Within r2SCAN+rVV10, Te on As's site in Al2SbAs [P-4m2] (an ordered alloy) is found to have a Bader charge on Te for defect charge state q = +1 of -1.45 e.